MnP-type ZrTe (at 1 GPa) was studied in HSE12s, where its DOS within ~0.2 eV of EF equals 0.312 states/eV per atom.